First-principles data

- amorphous InGaZnO4, In atom (with a share of the trapped electrons; neighbours O at 2.19, 2.21, 2.27 and 2.40 Å; nearest metal Zn at 3.09 Å; 2.66 Å from the defect) at interstitial H (charge -1; as a hydroxyl; nearest metals Ga at 2.3 Å, Ga at 2.4 Å, Zn at 2.4 Å, In at 2.6 Å and Zn at 2.7 Å): r2SCAN ΔSCF (remark: not checked against measurements; a learned potential made the glass; it may ionize in a larger cell; metals trap two of the electrons, and in HSE06 such forms are almost never as stable as charge +1; includes a lasting rearrangement of the glass; without the cell's charged background, about 0.2 eV higher per unit of positive charge) core-level In 3d binding-energy shift (relative to its element's mean in the defect-free film) -0.70 eV
- In-Ga-Zn oxide (amorphous, 4:2:3 metal atomic ratio), In atom (with a share of the trapped electrons; neighbours O at 2.10, 2.25 and 2.25 Å; nearest metal Zn at 2.67 Å; 2.65 Å from the defect) at interstitial H (charge -1; as a hydroxyl; nearest metals Zn at 2.5 Å, In at 2.5 Å, In at 2.5 Å, In at 2.7 Å and Zn at 2.9 Å): HSE06 ΔSCF on r2SCAN geometries (remark: not checked against measurements; a learned potential made the glass; it may ionize in a larger cell; metals trap two of the electrons, and in HSE06 such forms are almost never as stable as charge +1; without the cell's charged background, about 0.2 eV higher per unit of positive charge) core-level In 3d binding-energy shift (relative to its element's mean in the defect-free film) -0.56 eV
- In-Ga-Zn oxide (amorphous, 2:1:1 metal atomic ratio), In atom (with a share of the trapped electrons; neighbours O at 2.15, 2.19, 2.23, 2.36 and 2.64 Å; nearest metal In at 3.07 Å; 3.87 Å from the defect) at interstitial H (charge -1; as a hydroxyl; nearest metals Ga at 2.5 Å, Ga at 2.6 Å, In at 2.8 Å, Ga at 3.1 Å and Ga at 3.1 Å): r2SCAN ΔSCF (remark: not checked against measurements; a learned potential made the glass; it may ionize in a larger cell; metals trap two of the electrons, and in HSE06 such forms are almost never as stable as charge +1; includes a lasting rearrangement of the glass; without the cell's charged background, about 0.2 eV higher per unit of positive charge) core-level In 3d binding-energy shift (relative to its element's mean in the defect-free film) -0.44 eV
- In-Ga-Zn oxide (amorphous, 1:4:1 metal atomic ratio), In atom (neighbours O at 2.09, 2.17, 2.21, 2.31 and 2.32 Å; H at 1.86 Å; nearest metal Ga at 2.91 Å; 1.86 Å from the defect) at interstitial H (charge -1; as H on metal; nearest metals In at 1.9 Å, In at 2.0 Å, Zn at 2.8 Å, In at 2.9 Å and Ga at 3.2 Å): LAK ΔSCF on r2SCAN geometries (remark: not checked against measurements; a learned potential made the glass; usually not the lowest form at this charge; without the cell's charged background, about 0.2 eV higher per unit of positive charge) core-level In 3d binding-energy shift (relative to its element's mean in the defect-free film) -0.06 eV
- In-Ga-Zn oxide (amorphous, 4:1:1 metal atomic ratio), In atom (neighbours O at 2.06, 2.10, 2.10, 2.12 and 2.25 Å; nearest metal In at 3.05 Å), defect-free, quenched sample 2: r2SCAN ΔSCF (remark: not checked against measurements; a learned potential made the glass) core-level In 3d binding-energy shift (relative to its element's mean in the defect-free film) -0.03 eV
- amorphous Al₂O₃ film on amorphous InGaZnO₄, In atom (bonded to 3 O at 2.11 to 2.31 Å and 1 Al at 2.87 Å; 2.0 Å from the defect's centre; 0.9 Å into the amorphous InGaZnO4 from the interface) at an O vacancy (charge 0; 0.4 Å into the amorphous Al2O3 from the interface) in a stack: r2SCAN ΔSCF on HSE06 geometries (remark: atoms' shifts narrowly missed their lab check; one small model of the interface; includes a wider rearrangement of the stack) core-level In 3d binding-energy shift (relative to the same atom without the defect) -0.86 eV
- In-Ga-Zn oxide (amorphous, 10:1:1 metal atomic ratio), In atom (with a share of the trapped electrons; neighbours O at 2.16, 2.23, 2.33 and 2.55 Å; nearest metal In at 3.20 Å; 3.32 Å from the defect) at interstitial H (charge -1; as a hydroxyl; nearest metals In at 2.5 Å, In at 2.8 Å, In at 2.8 Å, Ga at 2.8 Å and Zn at 2.9 Å): LAK ΔSCF on r2SCAN geometries (remark: not checked against measurements; a learned potential made the glass; it may ionize in a larger cell; metals trap two of the electrons, and in HSE06 such forms are almost never as stable as charge +1; includes a lasting rearrangement of the glass; without the cell's charged background, about 0.2 eV higher per unit of positive charge) core-level In 3d binding-energy shift (relative to its element's mean in the defect-free film) -0.64 eV
- amorphous In2O3, In atom (neighbours O at 2.09, 2.12, 2.20 and 2.20 Å; H at 1.73 Å; nearest metal In at 3.07 Å; 1.73 Å from the defect) at interstitial H (charge -1; as H on metal; nearest metals In at 1.7 Å, In at 2.0 Å, In at 3.0 Å, In at 3.1 Å and In at 3.1 Å): LAK ΔSCF on r2SCAN geometries (remark: not checked against measurements; a learned potential made the glass; usually not the lowest form at this charge; includes a lasting rearrangement of the glass; without the cell's charged background, about 0.2 eV higher per unit of positive charge) core-level In 3d binding-energy shift (relative to its element's mean in the defect-free film) 0.20 eV
- amorphous InZnO_x (In/Zn = 2/1), In atom (neighbours O at 2.10, 2.13, 2.15, 2.17, 2.27 and 2.62 Å; nearest metal Zn at 2.76 Å), defect-free, quenched sample 1: HSE06 ΔSCF on r2SCAN geometries (remark: not checked against measurements; a learned potential made the glass) core-level In 3d binding-energy shift (relative to its element's mean in the defect-free film) -0.06 eV
- amorphous InGaO_x (In/Ga = 1/2), In atom (with a share of the trapped electrons; neighbours O at 2.13, 2.15 and 2.36 Å; nearest metal Ga at 2.79 Å; 1.96 Å from the defect) at an O vacancy holding one H (charge -1; as H on metal; the missing O was bonded to 2 In and 1 Ga; nearest metals Ga at 1.5 Å, In at 2.0 Å, In at 2.4 Å, Ga at 3.0 Å and Ga at 3.4 Å): r2SCAN ΔSCF (remark: not checked against measurements; a learned potential made the glass; metals trap two of the electrons, and in HSE06 such forms are almost never as stable as charge +1; without the cell's charged background, about 0.2 eV higher per unit of positive charge) core-level In 3d binding-energy shift (relative to its element's mean in the defect-free film) -0.72 eV
- amorphous InZnO_x (In/Zn = 1/1), In atom (neighbours O at 2.10, 2.16, 2.17, 2.18, 2.28 and 2.32 Å; nearest metal Zn at 3.10 Å; 3.83 Å from the defect) at interstitial H (charge +1; as a hydroxyl; nearest metals In at 2.5 Å, In at 2.6 Å, In at 2.9 Å, In at 3.2 Å and Zn at 3.2 Å): HSE06 ΔSCF on r2SCAN geometries (remark: not checked against measurements; a learned potential made the glass; includes a lasting rearrangement of the glass; without the cell's charged background, about 0.2 eV higher per unit of positive charge) core-level In 3d binding-energy shift (relative to its element's mean in the defect-free film) 0.15 eV
- amorphous In-Ga-Zn oxide (In:Ga:Zn = 5:1:3), In atom (with a share of the trapped electrons; neighbours O at 2.22, 2.22, 2.24 and 2.24 Å; nearest metal In at 2.75 Å; 3.97 Å from the defect) at interstitial H (charge -1; as a hydroxyl; nearest metals Zn at 2.6 Å, In at 2.6 Å, Zn at 3.0 Å, In at 3.0 Å and In at 3.2 Å): HSE06 ΔSCF on r2SCAN geometries (remark: not checked against measurements; a learned potential made the glass; it may ionize in a larger cell; metals trap two of the electrons, and in HSE06 such forms are almost never as stable as charge +1; includes a lasting rearrangement of the glass; without the cell's charged background, about 0.2 eV higher per unit of positive charge) core-level In 3d binding-energy shift (relative to its element's mean in the defect-free film) -0.42 eV